Relaxed structures from a DFT study of the aqueous equilibrium [La(C6H5O7)(H2O)6] ⇌ [La(C6H5O7)(OH)(H2O)5]⁻ + H⁺; ligand, in any protonation state: citrate

They can include metastable forms and fragments. Learned potentials proposed many of the starting structures.

A dissolved species (6 C, 14 H, 1 La and 12 O atoms, charge -1, singlet), relaxed in B3LYP-D4 in a continuum of water:
33
pbc="F F F"
La 0.424 -0.93 -1.119
O -0.733 0.639 0.592
C 0.145 1.534 1.286
C -0.469 1.833 2.667
C -0.751 0.574 3.502
O -0.602 0.625 4.742
O -1.165 -0.46 2.869
C 0.272 2.809 0.447
C 0.818 2.658 -0.979
O 1.068 3.714 -1.603
O 0.978 1.494 -1.475
C 1.558 0.892 1.474
O 1.794 -0.199 0.865
O 2.374 1.496 2.199
H -1.437 2.339 2.507
H 0.174 2.518 3.232
H 0.903 3.539 0.975
H -0.728 3.266 0.359
O -2.193 -1.071 -1.548
O -0.269 -2.431 0.98
O 0.409 -0.55 -3.765
O 2.129 -2.596 -1.571
O -0.155 -3.674 -2.202
H -1.098 0.05 1.313
H -2.73 -0.726 -0.817
H -2.539 -1.962 -1.716
H -0.523 -1.87 1.743
H -1.003 -3.053 0.862
H 0.04 0.293 -4.074
H -0.035 -1.231 -4.296
H 2.847 -2.434 -2.199
H 0.823 -3.467 -2.1
H -0.329 -3.619 -3.153

A dissolved species (6 C, 12 H, 1 La and 11 O atoms, charge -1, singlet), relaxed in B3LYP-D4 in a continuum of water:
30
pbc="F F F"
La 0.756 -0.834 -1.367
O 0.271 -0.054 1.052
C -0.527 1.132 1.16
C 0.422 2.335 1.151
C 1.351 2.49 -0.061
O 1.41 1.565 -0.938
O 2.031 3.54 -0.118
C -1.322 1.057 2.478
C -2.194 -0.203 2.594
O -1.694 -1.295 2.146
O -3.316 -0.116 3.137
C -1.528 1.243 -0.034
O -1.41 0.398 -0.976
O -2.376 2.157 0.004
H -0.158 3.264 1.252
H 1.069 2.273 2.042
H -0.599 1.03 3.312
H -1.941 1.952 2.602
O 2.213 -0.146 -3.492
O -1.045 -2.555 -0.35
O 2.404 -2.087 -0.275
O 0.065 -2.43 -3.384
H 0.716 -2.61 -4.08
H 2.534 -2.251 0.669
H 2.761 0.643 -3.353
H -1.411 -2.194 0.485
H -0.293 -0.767 1.467
H -0.32 -3.293 -3.165
H 2.821 -0.817 -3.843
H -0.69 -3.426 -0.115

A dissolved species (6 C, 16 H, 1 La and 13 O atoms, charge -1, singlet), relaxed in B3LYP-D4 in a continuum of water:
36
pbc="F F F"
La 0.328 -1.924 0.903
O -0.385 2.437 0.262
C -0.949 2.122 -1.014
C -2.315 1.411 -0.793
C -2.211 0.337 0.282
O -1.682 -0.779 -0.041
O -2.606 0.598 1.447
C 0.022 1.233 -1.817
C 1.458 1.76 -1.841
O 1.679 2.888 -2.338
O 2.372 1.012 -1.348
C -1.229 3.472 -1.745
O -1.716 3.425 -2.899
O -0.968 4.513 -1.081
H -2.642 0.962 -1.74
H -3.056 2.156 -0.475
H -0.346 1.175 -2.852
H 0.008 0.22 -1.404
O 2.04 -1.604 -1.028
O 2.423 -2.007 2.506
O -0.113 -4.122 1.738
O -0.604 -3.854 -0.826
O -0.954 -0.9 2.96
O 1.315 0.537 1.242
H -0.565 -4.344 0.037
H 0.633 1.229 1.077
H 3.089 -1.31 2.402
H -0.43 -0.308 3.521
H 2.181 -0.625 -1.2
H -0.589 -4.371 2.542
H -0.36 3.419 0.277
H 2.923 -2.834 2.595
H 2.923 -1.993 -0.939
H -1.64 -0.323 2.522
H 1.897 0.653 0.461
H 0.07 -4.261 -1.392

A dissolved species (6 C, 18 H, 1 La and 14 O atoms, charge -1, singlet), relaxed in B3LYP-D4 in a continuum of water:
39
pbc="F F F"
La -0.927 -0.078 2.152
O 2.39 2.008 -2.714
C 1.824 0.689 -2.776
C 2.171 -0.078 -1.49
C 1.637 0.555 -0.212
O 1.19 -0.214 0.687
O 1.681 1.817 -0.094
C 0.29 0.838 -2.967
C -0.511 -0.451 -2.792
O -0.301 -1.406 -3.573
O -1.372 -0.483 -1.846
C 2.466 0.015 -4.034
O 2.381 0.665 -5.11
O 3.024 -1.104 -3.899
H 3.268 -0.12 -1.395
H 1.814 -1.113 -1.551
H 0.113 1.224 -3.982
H -0.065 1.595 -2.258
O -3.573 -0.027 1.705
O -1.393 0.792 4.31
O -1.409 -2.042 0.359
O -2.15 -2.141 3.394
O 0.925 -1.685 3.19
O -1.579 1.358 0.036
O 0.457 2.204 2.275
H 2.2 2.32 -1.802
H -4.027 -0.88 1.797
H -3.772 0.27 0.802
H -2.044 0.346 4.87
H -1.379 -1.591 -0.524
H -0.694 -2.695 0.335
H -2.123 -2.968 2.887
H -1.793 -2.372 4.266
H 0.948 -1.771 4.156
H 1.827 -1.436 2.933
H -1.496 0.721 -0.737
H -0.877 2.012 -0.103
H -0.059 3.024 2.299
H 0.94 2.203 1.403

A dissolved species (6 C, 16 H, 1 La and 13 O atoms, charge -1, singlet), relaxed in B3LYP-D4 in a continuum of water:
36
pbc="F F F"
La -1.389 -0.611 -0.684
O 2.639 2.429 1.52
C 1.905 1.409 0.841
C 2.635 1.14 -0.493
C 1.941 0.054 -1.308
O 0.76 0.312 -1.71
O 2.512 -1.048 -1.504
C 1.87 0.129 1.692
C 1.179 0.307 3.041
O 1.449 1.353 3.7
O 0.396 -0.603 3.446
C 0.459 1.934 0.557
O -0.511 1.191 0.906
O 0.323 3.041 -0.011
H 2.649 2.073 -1.076
H 3.669 0.845 -0.267
H 1.392 -0.687 1.138
H 2.913 -0.172 1.89
O 0.246 -2.637 -1.299
O -1.91 1.909 -1.575
O -0.971 -1.887 1.557
O -3.109 -2.153 -1.43
O -1.963 -0.914 -3.404
O -3.473 0.151 0.788
H 2.349 2.358 2.46
H 1.113 -2.197 -1.489
H 0.003 -3.093 -2.12
H -1.239 2.466 -1.122
H -1.739 2.028 -2.522
H -0.575 -2.764 1.439
H -0.424 -1.435 2.266
H -4.04 -2.098 -1.176
H -2.576 -1.537 -2.915
H -1.325 -1.477 -3.867
H -3.22 0.759 1.502
H -3.94 -0.576 1.23

A dissolved species (6 C, 14 H, 1 La and 12 O atoms, charge -1, singlet), relaxed in B3LYP-D4 in a continuum of water:
33
pbc="F F F"
La 0.641 -0.847 -1.066
O -0.05 0.061 1.248
C -0.781 1.294 1.227
C 0.235 2.438 1.287
C 1.285 2.491 0.168
O 1.356 1.537 -0.675
O 2.041 3.489 0.15
C -1.723 1.315 2.448
C -2.665 0.102 2.515
O -2.163 -1.034 2.198
O -3.842 0.267 2.897
C -1.635 1.414 -0.076
O -1.497 0.504 -0.952
O -2.394 2.398 -0.18
H -0.292 3.403 1.301
H 0.784 2.367 2.24
H -1.102 1.295 3.359
H -2.307 2.243 2.461
O 3.289 -1.123 -2.07
O 0.589 0.1 -3.571
O -1.26 -2.456 -0.112
O 2.398 -1.834 0.271
O 0.635 -3.09 -2.523
H 0.238 -3.87 -2.103
H 2.629 -1.505 1.151
H 0.638 -0.561 -4.28
H -1.719 -2.051 0.655
H 3.291 -1.401 -1.108
H -0.691 -0.599 1.641
H 1.508 -3.385 -2.827
H -0.199 0.629 -3.775
H -0.975 -3.332 0.191
H 3.735 -0.262 -2.091

A dissolved species (6 C, 12 H, 1 La and 11 O atoms, charge -1, singlet), relaxed in B3LYP-D4 in a continuum of water:
30
pbc="F F F"
La 1.123 0.429 -1.308
O -0.841 0.555 0.372
C -0.732 -0.309 1.51
C -2.156 -0.685 1.966
C -3.007 -1.327 0.858
O -2.879 -0.842 -0.321
O -3.794 -2.251 1.155
C 0.018 0.457 2.605
C 1.423 0.973 2.265
O 2.087 1.461 3.209
O 1.851 0.909 1.065
C 0.055 -1.61 1.149
O 0.606 -1.662 0.005
O 0.105 -2.513 2.009
H -2.671 0.242 2.274
H -2.115 -1.349 2.837
H -0.585 1.337 2.884
H 0.095 -0.167 3.507
O -0.967 -0.809 -2.444
O 1.953 -0.459 -3.691
O 0.16 2.463 -1.965
O 3.701 1.018 -1.531
H -1.65 0.224 -0.112
H -1.681 -0.95 -1.786
H -1.387 -0.337 -3.179
H 2.598 0.074 -4.183
H 1.263 -0.682 -4.336
H -0.677 2.837 -1.659
H 4.031 1.424 -2.348
H 4.073 1.552 -0.811

A dissolved species (6 C, 14 H, 1 La and 12 O atoms, charge -1, singlet), relaxed in B3LYP-D4 in a continuum of water:
33
pbc="F F F"
La 0.54 -0.472 1.39
O 0.398 0.654 -0.69
C -0.717 0.41 -1.493
C -0.44 -0.801 -2.418
C -0.09 -2.139 -1.752
O 0.177 -2.187 -0.504
O -0.06 -3.151 -2.494
C -1.01 1.651 -2.352
C -1.283 2.95 -1.581
O -1.568 2.906 -0.346
O -1.237 4.019 -2.251
C -1.984 0.061 -0.646
O -1.803 -0.207 0.59
O -3.098 0.007 -1.211
H 0.423 -0.542 -3.056
H -1.284 -0.982 -3.1
H -0.149 1.827 -3.017
H -1.877 1.479 -3.009
O -0.354 2 1.941
O -1.078 -1.46 3.252
O 1.622 -2.95 1.672
O 2.358 0.554 3.055
O 2.777 -0.26 -0.329
H 1.978 0.094 -0.816
H -0.788 -1.422 4.177
H -0.763 2.312 1.092
H 1.235 -3.518 2.356
H 3.286 0.434 2.798
H -1.975 -1.09 3.251
H 2.269 1.503 3.236
H 0.316 2.664 2.164
H 2.972 -1.115 -0.74
H 1.209 -3.233 0.831

A dissolved species with 12 outer waters (6 C, 36 H, 1 La and 23 O atoms, charge -1, singlet), relaxed in B3LYP-D4 in a continuum of water:
66
pbc="F F F"
La 0.542 0.09 -1.432
O 0.082 1.033 0.917
C -0.957 2.011 1.01
C -0.307 3.389 0.841
C 0.515 3.617 -0.431
O 0.769 2.643 -1.218
O 0.935 4.779 -0.638
C -1.634 1.879 2.392
C -2.121 0.457 2.685
O -1.305 -0.49 2.426
O -3.265 0.281 3.171
C -2.025 1.804 -0.113
O -1.778 0.935 -1.002
O -3.049 2.52 -0.08
H -1.072 4.176 0.897
H 0.378 3.556 1.689
H -0.883 2.125 3.161
H -2.459 2.593 2.481
O 2.238 0.421 -3.444
O -0.819 -1.816 -0.166
O 2.34 -0.827 -0.073
O -0.129 -1.453 -3.443
H 0.683 -1.97 -3.639
H 2.084 -0.986 0.847
H 2.934 0.998 -3.047
H -1.127 -1.526 0.713
H -0.212 0.273 1.492
H -0.839 -2.08 -3.174
H 2.598 -0.478 -3.608
H -0.326 -2.677 -0.038
O 2.498 -2.332 -3.676
H 2.949 -2.903 -4.315
H 2.696 -2.709 -2.779
O -2.281 -2.746 -2.311
H -2.31 -3.711 -2.234
H -1.919 -2.433 -1.449
O -1.531 -2.927 3.605
H -1.385 -2.04 3.19
H -2.507 -3.006 3.566
O -5.087 1.943 1.803
H -4.441 2.212 1.119
H -4.547 1.374 2.392
O 0.501 6.797 1.149
H 0.653 6.062 0.502
H 1.049 7.528 0.825
O 3.526 2.361 -2.029
H 2.617 2.6 -1.751
H 3.893 1.857 -1.26
O 2.823 -3.14 -1.105
H 2.693 -2.224 -0.666
H 3.7 -3.45 -0.832
O 4.39 0.81 0.064
H 5.187 0.302 -0.148
H 3.628 0.146 0.022
O 0.345 -4.664 2.677
H -0.39 -4.086 3.01
H 0.063 -5.57 2.874
O 0.472 -4.137 -0.019
H 1.382 -3.905 -0.316
H 0.526 -4.368 0.939
O -4.272 -2.268 3.391
H -3.917 -1.349 3.284
H -4.689 -2.474 2.541
O 0.408 2.578 -4.034
H 0.989 1.8 -4.123
H 0.497 2.799 -3.084

A dissolved species with 12 outer waters (6 C, 36 H, 1 La and 23 O atoms, charge -1, singlet), relaxed in B3LYP-D4 in a continuum of water:
66
pbc="F F F"
La 0.449 -0.064 -1.485
O -0.366 0.6 0.905
C -1.233 1.738 0.982
C -0.35 2.989 1.093
C 0.747 3.222 0.051
O 1.092 2.309 -0.762
O 1.308 4.349 0.089
C -2.113 1.595 2.234
C -2.852 0.258 2.356
O -2.595 -0.653 1.499
O -3.632 0.105 3.325
C -2.108 1.84 -0.303
O -1.711 1.216 -1.332
O -3.129 2.564 -0.259
H -0.988 3.884 1.123
H 0.172 2.951 2.064
H -1.472 1.679 3.127
H -2.842 2.414 2.291
O 2.535 0.087 -3.097
O -1.531 -1.752 -0.913
O 1.842 -1.291 0.057
O 0.019 -1.332 -3.755
H 0.768 -1.967 -3.804
H 1.516 -1.426 0.968
H 3.214 0.573 -2.575
H -2.068 -1.365 -0.194
H -0.949 -0.165 1.121
H -0.816 -1.855 -3.755
H 2.816 -0.846 -3.202
H -1.22 -2.636 -0.568
O 1.015 -1.83 2.78
H 0.13 -2.269 2.744
H 1.613 -2.508 3.128
O -3.361 -2.377 4.551
H -3.543 -1.52 4.092
H -4.185 -2.881 4.473
O -0.655 -4.108 0.042
H 0.306 -4.043 -0.169
H -0.76 -3.895 0.99
O -1.492 -2.939 2.513
H -1.91 -2.166 2.064
H -2.03 -3.003 3.331
O 3.991 4.567 -0.619
H 3.031 4.538 -0.396
H 4.172 3.642 -0.883
O -2.483 -2.426 -3.387
H -2.599 -3.388 -3.416
H -2.301 -2.217 -2.439
O 4.178 -0.18 0.493
H 4.859 -0.813 0.223
H 3.294 -0.643 0.316
O 2.416 -2.696 -3.411
H 2.885 -3.327 -3.976
H 2.297 -3.148 -2.535
O 1.922 -3.665 -0.898
H 1.947 -2.72 -0.486
H 2.66 -4.15 -0.499
O -4.66 2.607 -2.52
H -4.251 1.991 -3.145
H -4.074 2.574 -1.721
O 0.522 6.31 1.824
H 1.083 7.067 1.602
H 0.803 5.596 1.198
O 3.796 1.807 -1.345
H 2.863 2.054 -1.148
H 4.019 1.139 -0.648

A dissolved species with 12 outer waters (6 C, 40 H, 1 La and 25 O atoms, charge -1, singlet), relaxed in B3LYP-D4 in a continuum of water:
72
pbc="F F F"
La -0.852 0.167 -0.521
O 3.496 2.56 1.869
C 2.682 1.775 0.99
C 3.232 2.019 -0.422
C 2.468 1.379 -1.575
O 1.214 1.246 -1.472
O 3.12 1.055 -2.604
C 2.771 0.288 1.373
C 2.283 -0.004 2.787
O 2.565 0.828 3.694
O 1.644 -1.084 3
C 1.214 2.288 1.096
O 0.316 1.432 1.392
O 0.981 3.497 0.888
H 3.224 3.107 -0.607
H 4.281 1.693 -0.454
H 2.213 -0.327 0.658
H 3.829 -0.017 1.319
O 0.607 -1.659 -1.81
O -1.338 2.857 -0.645
O -0.208 -1.773 1.107
O -2.596 -1.58 -0.98
O -1.715 0.703 -2.983
O -2.682 0.362 1.456
H 3.313 2.203 2.768
H 1.012 -1.306 -2.639
H -0.039 -2.34 -2.122
H -0.652 3.265 -0.072
H -1.148 3.164 -1.564
H -1.015 -2.117 1.536
H 0.44 -1.548 1.818
H -3.376 -1.149 -1.362
H -2.702 0.671 -2.892
H -1.475 0.015 -3.658
H -2.297 0.727 2.293
H -2.928 -0.572 1.647
O 1.761 -0.665 -4.117
H 2.272 0.036 -3.616
H 2.428 -1.272 -4.47
O 1.579 0.564 6.247
H 1.966 0.654 5.342
H 0.799 0.003 6.086
O 2.815 -3.409 1.918
H 2.409 -2.608 2.313
H 2.842 -3.207 0.955
O -1.317 1.375 3.58
H -1.032 0.562 4.058
H -0.629 1.505 2.887
O -2.929 -2.358 1.452
H -2.893 -2.153 0.452
H -3.645 -2.993 1.591
O -3.982 2.157 -0.162
H -3.125 2.593 -0.365
H -3.704 1.476 0.493
O -1.504 -3.074 -2.745
H -2.028 -2.537 -2.039
H -1.741 -4.006 -2.638
O -0.38 -0.953 4.789
H 0.383 -1.08 4.167
H -0.927 -1.748 4.701
O -0.941 -1.221 -4.745
H 0.018 -1.053 -4.628
H -1.135 -1.988 -4.16
O -0.884 3.265 -3.319
H -1.2 2.328 -3.366
H -1.551 3.784 -3.793
O 2.919 -2.754 -0.791
H 3.109 -3.509 -1.366
H 2.062 -2.392 -1.123
O -4.365 0.618 -2.368
H -5.021 1.024 -2.953
H -4.309 1.214 -1.573

A dissolved species with 12 outer waters (6 C, 40 H, 1 La and 25 O atoms, charge -1, singlet), relaxed in B3LYP-D4 in a continuum of water:
72
pbc="F F F"
La -1.437 -0.518 -0.711
O 2.87 2.281 1.553
C 2.093 1.304 0.853
C 2.726 1.134 -0.544
C 1.931 0.153 -1.394
O 0.76 0.509 -1.749
O 2.417 -0.973 -1.675
C 2.111 -0.026 1.62
C 1.355 0.033 2.94
O 1.441 1.096 3.623
O 0.694 -0.99 3.29
C 0.639 1.844 0.711
O -0.301 1.037 0.993
O 0.45 3.023 0.34
H 2.736 2.113 -1.045
H 3.758 0.784 -0.419
H 1.7 -0.836 1.008
H 3.162 -0.28 1.834
O 0.11 -2.445 -1.794
O -2.088 2.021 -1.087
O -0.774 -2.099 1.285
O -3.347 -1.794 -1.548
O -2.076 -0.403 -3.429
O -3.333 -0.047 1.075
H 2.548 2.242 2.48
H 0.996 -2.008 -1.864
H -0.178 -2.632 -2.721
H -1.383 2.557 -0.678
H -2.082 2.255 -2.05
H -0.384 -2.959 0.995
H -0.176 -1.736 1.99
H -4.178 -1.751 -1.055
H -2.859 -0.869 -3.05
H -1.59 -1.11 -3.904
H -3.125 0.765 1.594
H -3.349 -0.769 1.75
O -0.989 -2.837 -4.253
H -0.617 -3.329 -4.999
H -1.792 -3.339 -3.942
O -1.962 2.355 -3.803
H -0.992 2.545 -3.783
H -2.019 1.376 -3.847
O -0.931 1.932 4.716
H -0.033 1.661 4.39
H -0.777 2.632 5.368
O -3.025 -2.075 2.914
H -2.606 -1.603 3.673
H -2.254 -2.287 2.341
O 0.278 -4.35 0.126
H 0.228 -3.794 -0.692
H -0.388 -5.043 0.007
O -3.133 -3.909 -3.054
H -3.932 -3.971 -3.598
H -3.278 -3.1 -2.452
O 5.587 1.647 1.745
H 6.038 2.499 1.835
H 4.634 1.879 1.664
O -1.513 -0.825 4.886
H -1.57 0.145 4.998
H -0.67 -0.92 4.374
O 0.76 2.669 -3.482
H 1.042 3.415 -2.905
H 0.778 1.895 -2.875
O 1.639 4.527 -1.59
H 1.283 4.005 -0.83
H 1.168 5.373 -1.556
O -2.36 2.237 2.325
H -1.988 2.183 3.232
H -1.604 1.936 1.767
O 4.546 -2.023 -0.294
H 3.797 -1.628 -0.803
H 4.821 -2.788 -0.82

A dissolved species with 12 outer waters (6 C, 42 H, 1 La and 26 O atoms, charge -1, singlet), relaxed in B3LYP-D4 in a continuum of water:
75
pbc="F F F"
La -1.342 -0.142 -0.352
O 3.18 2.329 1.865
C 2.359 1.383 1.164
C 3.016 1.19 -0.208
C 2.249 0.425 -1.28
O 1.088 -0.028 -1.038
O 2.82 0.285 -2.391
C 2.31 0.067 1.955
C 1.586 0.212 3.286
O 1.797 1.261 3.958
O 0.813 -0.725 3.665
C 0.938 1.995 0.994
O -0.055 1.299 1.342
O 0.838 3.15 0.503
H 3.244 2.179 -0.631
H 3.985 0.686 -0.068
H 1.846 -0.724 1.359
H 3.349 -0.236 2.164
O 0.647 -2.574 -2.262
O -1.364 2.42 -1.144
O -0.644 -1.761 1.529
O -1.834 -2.497 -1.158
O -1.53 -0.025 -2.989
O -2.888 0.534 1.628
H 2.869 2.302 2.796
H 0.927 -1.676 -1.99
H -0.273 -2.633 -1.882
H -0.762 2.856 -0.502
H -0.928 2.598 -2.016
H -0.282 -2.67 1.377
H -0.128 -1.402 2.285
H -1.844 -3.234 -0.531
H -1.879 -0.863 -3.36
H -0.677 0.134 -3.456
H -2.489 0.474 2.534
H -3.767 0.094 1.675
O -3.981 -0.913 -1.009
H -4.358 -0.763 -1.907
H -3.436 -1.737 -1.102
O 2.166 -4.241 -0.791
H 2.216 -5.089 -1.259
H 1.624 -3.648 -1.381
O -1.763 0.352 4.117
H -1.457 1.248 4.384
H -0.915 -0.133 4.012
O 0.09 3.061 -3.38
H 0.838 3.453 -2.878
H 0.431 2.216 -3.749
O 2.003 4.272 -1.66
H 1.605 3.855 -0.853
H 1.663 5.18 -1.664
O 0.484 -4.233 1.396
H 1.038 -4.004 2.178
H 1.112 -4.284 0.636
O -0.395 2.705 4.743
H 0.432 2.201 4.542
H -0.345 2.905 5.689
O -2.638 -2.524 -3.632
H -2.138 -3.122 -4.205
H -2.327 -2.688 -2.684
O 0.873 0.533 -4.218
H 1.135 0.274 -5.113
H 1.642 0.327 -3.621
O 1.906 -3.264 3.572
H 1.518 -2.358 3.624
H 1.716 -3.67 4.431
O -4.837 -0.876 -3.647
H -4.087 -1.493 -3.815
H -4.607 -0.068 -4.131
O -5.351 -0.707 1.311
H -4.972 -0.885 0.413
H -5.436 -1.577 1.729
O 4.09 4.595 0.455
H 3.524 4.576 -0.339
H 3.762 3.839 0.988

A dissolved species with 12 outer waters (6 C, 42 H, 1 La and 26 O atoms, charge -1, singlet), relaxed in B3LYP-D4 in a continuum of water:
75
pbc="F F F"
La -0.283 -0.924 -0.904
O 3.297 1.849 2.222
C 2.713 0.99 1.238
C 3.492 1.226 -0.067
C 2.921 0.512 -1.285
O 1.674 0.621 -1.484
O 3.69 -0.132 -2.048
C 2.834 -0.474 1.699
C 2.063 -0.746 2.988
O 2.082 0.155 3.88
O 1.455 -1.849 3.118
C 1.208 1.368 1.076
O 0.36 0.44 1.16
O 0.894 2.577 0.896
H 3.471 2.305 -0.287
H 4.539 0.935 0.092
H 2.495 -1.158 0.912
H 3.899 -0.683 1.889
O 1.762 -2.454 -1.664
O -1.17 1.636 -1.122
O 0.158 -2.743 0.884
O -1.699 -2.607 -2.028
O -0.183 -0.537 -3.584
O -2.452 -0.894 0.56
H 2.952 1.516 3.084
H 2.461 -1.917 -2.074
H 1.362 -3.008 -2.381
H -0.521 2.183 -0.64
H -1.157 1.929 -2.068
H -0.571 -3.355 1.141
H 0.629 -2.47 1.709
H -2.19 -3.193 -1.433
H -0.671 -1.229 -4.055
H 0.751 -0.574 -3.929
H -2.598 -1.344 1.424
H -2.837 0.007 0.649
O -3.375 -0.763 -2.977
H -2.767 -0.061 -3.254
H -2.774 -1.49 -2.62
O 2.117 4.638 -0.379
H 1.479 5.362 -0.301
H 1.684 3.867 0.066
O -2.846 -2.221 2.924
H -2.133 -1.941 3.571
H -3.69 -2.132 3.39
O -3.436 1.691 0.389
H -2.681 1.788 -0.238
H -4.171 1.349 -0.173
O 2.381 -0.5 -4.43
H 2.693 -1.336 -4.808
H 2.899 -0.385 -3.59
O -1.088 2.031 -3.797
H -1.953 2.074 -4.232
H -0.801 1.089 -3.872
O -0.877 -1.468 4.545
H -0.876 -0.482 4.562
H -0.024 -1.683 4.092
O -1.491 2.816 2.344
H -0.717 2.778 1.736
H -2.223 2.42 1.838
O -5.201 0.395 -1.292
H -5.781 0.909 -1.874
H -4.547 -0.039 -1.899
O -0.44 1.284 4.467
H 0.467 1.013 4.206
H -0.81 1.773 3.697
O 0.173 -3.917 -3.323
H -0.602 -3.445 -2.87
H 0.141 -3.634 -4.248
O -1.973 -4.376 1.511
H -2.5 -4.439 0.7
H -2.414 -3.673 2.048
O 4.065 4.487 1.67
H 3.821 3.569 1.914
H 3.444 4.689 0.938
